Simulation summary

Crystal, Space group, Case, Theory, WF [eV]
SrMg₄Ga₂, No. 65, "(100) surface, 11.3 Å thick film", DFT-PBEsol, 3.72
Zr2C, R-3m, "(11-20) surface, 8.3 Å film", DFT-PBEsol, 3.06
Mg2Y6C, C2/m, "(001) surface, 11.4 Å film", DFT-r2SCAN, 3.80
Au2SnBi, -, "(001) film, about 8 Å thick ({10-10} on the underlying hexagonal axes), with In for the outermost Bi", DFT-r2SCAN, 4.05